{"compound": "gaseous BMe(NMe2)2⁺", "system": "doublet, cation of: bis(dimethylamino)(methyl)borane", "method": "ωB97X-D3(BJ)", "Hirshfeld charge on the B atom [e]": 0.21, "Hirshfeld charge on the methyl ligand [e]": 0.02, "least positive Hirshfeld charge on one dimethylamido ligand [e]": 0.18, "most positive Hirshfeld charge on one dimethylamido ligand [e]": 0.59, "Hirshfeld spin population on the B atom": 0.02, "Hirshfeld spin population on the methyl ligand": 0.04}
{"compound": "aluminum nitride", "system": "Zr_{Al} center, total spin moment of 1 μB in the 0 charge state and 2 μB in the -1 charge state", "method": "r2SCAN", "remark": "such energies were too low in their lab check", "vertical photoionization energy (electron release from charge -1) [eV]": 1.00, "vertical emission energy if radiative (hole capture at charge -1) [eV]": 3.90}
{"compound": "vacancy-compensated La-doped Pca2₁ ZrO2, La on 6.25% of cation sites and vacancies on 1.56% of O sites", "system": "(001) epitaxial film, +3% biaxial strain, alloy modeled by one Zr30La2O63 SQS", "method": "LDA", "remark": "not checked against measurements", "mean static permittivity (at fixed strain)": 29.3, "static permittivity normal to the film (at fixed strain)": 30.5, "mean optical permittivity": 5.43, "static permittivity along the long axis a (at fixed strain)": 24.0, "static permittivity along b (at fixed strain)": 33.3, "static permittivity along the polar axis c (at fixed strain)": 30.5}
{"compound": "reaction Ru(acac)2(CO)* → Ru(acac)(CO)* + acac* on Ru(0001)", "system": "acac: acetylacetonate", "method": "harmonic transition-state theory on rev-vdW-DF2", "remark": "this method missed its lab check on barriers", "log10 of the forward rate constant in s⁻¹ (200 °C)": 7.8, "log10 of the forward rate constant in s⁻¹ (300 °C)": 8.7, "log10 of the forward rate constant in s⁻¹ (400 °C)": 9.3, "log10 of the backward rate constant in s⁻¹ (300 °C, per site at unit coverages)": 7.3}
{"compound": "Sn at the Mo/β-Si3N4 coincidence phase boundary, (110) plane of Mo against (0001) plane of β-Si3N4", "system": "one solute atom per 1.05 nm², with Si3N4 strained 3.6% and 1.5% to fit a 15:2 surface-cell match at 19.5° rotation", "method": "r2SCAN", "remark": "not checked against measurements; an idealized interface, with no sites tried inside the Si3N4; the fracture surfaces are metastable; includes a transfer of charge that parted faces wouldn't have", "free-surface segregation energy from a substitutional site in bulk Mo (negative if bound) (solute on the Si3N4 fracture surface) [eV]": -1.39}
{"compound": "Pca2_1 ZrO2:Ge with 3.12% Ge on the cation sublattice and 3.12% uncompensated O vacancies on the O sublattice", "system": "fully relaxed Zr31GeO62 supercell, one special quasi-random structure", "method": "HSE06", "remark": "not checked against measurements", "mean static permittivity (at fixed strain)": 25.2, "mean optical permittivity": 4.90, "static permittivity along the long axis a (at fixed strain)": 20.8, "static permittivity along b (at fixed strain)": 27.4, "static permittivity along the polar axis c (at fixed strain)": 27.4}
{"compound": "gaseous NiCl2(NHMe2)", "system": "name: dichloro(dimethylamine)nickel", "method": "ωB97M-V//ωB97X-D3(BJ)", "ground-state spin multiplicity": 3}
{"compound": "reduced-density amorphous InGaZnO4 (ρ = 5.24 g cm⁻³)", "system": "O atom (bonded to 2 In, 1 Ga and 1 Zn; to 2 In and 1 Ga without the defect; 3.43 Å from the defect) at an O vacancy holding two H (charge +2; as one H on metal and a hydroxyl; the missing O was bonded to 2 Ga and 1 Zn; nearest metals Ga at 1.7 Å, Ga at 1.9 Å, In at 4.0 Å, Ga at 4.0 Å and Zn at 4.2 Å)", "method": "r2SCAN", "remark": "such values missed their lab check; a learned potential made the glass", "quadrupole coupling C_Q of ¹⁷O [MHz]": -2.59, "field-gradient asymmetry η": 0.49}
{"compound": "amorphous indium gallium zinc oxide with an atomic ratio of In:Ga:Zn = 3:2:1", "system": "O atom (bonded to 2 In and 1 Ga; 3.81 Å from the defect) at an O vacancy holding one H (charge -1; as H on metal; the missing O was bonded to 2 In, 1 Ga and 1 Zn; nearest metals Ga at 2.1 Å, In at 2.1 Å, Zn at 2.4 Å, In at 2.5 Å and In at 3.6 Å)", "method": "LAK on r²SCAN geometries", "remark": "such values missed their lab check; a learned potential made the glass; metals trap two of the electrons, and in HSE06 such forms are almost never as stable as charge +1; includes a lasting rearrangement of the glass", "quadrupole coupling C_Q of ¹⁷O [MHz]": 5.11}
{"compound": "Ge substituting for one Si atom at a depth of 4.5 Å in Mo/Si-terminated tetragonal MoSi2(110)", "method": "BEEF-vdW on rescaled rev-vdW-DF2 geometries", "remark": "the same calculation in rev-vdW-DF2 missed its lab check on pure metals", "substitution energy (Ge taken from solid Ge, Si returned to solid Si) [eV]": 0.74}
{"compound": "the reaction CH3N* → CH3* + N* on Al-terminated RuAl(100)", "method": "rev-vdW-DF2", "remark": "not checked against measurements", "reaction energy (each species adsorbed separately) [eV]": -0.31}
{"compound": "isolated neutral K–Mn atom pair", "system": "lowest-lying state found, classical elastic scattering, repulsive part of the interaction, Mn initially at rest, vs. K lab kinetic energy", "method": "scalar-relativistic r²SCAN", "remark": "not checked against measurements", "nuclear stopping cross section (at 171 eV) [eV Å²]": 264, "nuclear stopping cross section (at 514 eV) [eV Å²]": 456, "nuclear stopping cross section (at 1712 eV) [eV Å²]": 799, "nuclear stopping cross section (at 5135 eV) [eV Å²]": 1130}
{"compound": "vacancy-compensated In-doped Pca2₁ HfO2, In on 6.25% of cation sites and vacancies on 1.56% of O sites", "system": "(001) film with ε_xx = ε_yy = 0% in the film plane, one quasirandom Hf30In2O63 supercell, monodomain, index 1 for the long axis, index 3 for the polarization direction relative to fluorite", "method": "r2SCAN", "remark": "not checked against measurements", "piezoelectric constant e33 [C/m²]": -1.09, "piezoelectric constant e31 [C/m²]": -1.62, "piezoelectric constant e32 [C/m²]": -1.23, "piezoelectric constant e15 [C/m²]": -0.20, "piezoelectric constant e24 [C/m²]": 0.59}
{"compound": "hydroxyl-terminated α-Al2O3(0001) at a bridging OH coverage of 15.3 nm⁻²", "system": "C atom (in C9H24HfN3; bonded to 2 H, N and C; one of 3 alike) of the adsorbed product of the step O-H* + Hf(NEtMe)4 → O-Hf(NEtMe)3* + HNEtMe, at a coverage of 0.73/nm²", "method": "HSE06 ΔSCF on r²SCAN+rVV10 geometries", "remark": "not checked against measurements; the product may have lower forms", "core-level C 1s binding-energy shift (relative to C bonded to 2 H, N and C in gaseous Hf(NEtMe)4) [eV]": -1.59}
{"compound": "amorphous indium gallium zinc oxide with an atomic ratio of In:Ga:Zn = 10:1:1", "system": "O atom (bonded to 2 In and 1 Ga; 3.20 Å from the defect) at interstitial H (charge +1; as a hydroxyl; nearest metals In at 2.6 Å, In at 2.6 Å, In at 3.0 Å, In at 3.1 Å and In at 3.2 Å)", "method": "r2SCAN", "remark": "such values missed their lab check; a learned potential made the glass; includes a lasting rearrangement of the glass", "quadrupole coupling C_Q of ¹⁷O [MHz]": 5.35, "field-gradient asymmetry η": 0.49}
{"compound": "gas-phase reaction YMe3 + H2O → YMe2(OH) + CH4", "method": "PBE0-D3(BJ)", "magnitude of the transition state's imaginary frequency [cm-1]": 298, "O-H distance in the transition state (breaking bond) [Å]": 1.078, "Y-C distance in the transition state (breaking bond) [Å]": 2.443, "C-H distance in the transition state (forming bond) [Å]": 1.685, "Y-O distance in the transition state (forming bond) [Å]": 2.275}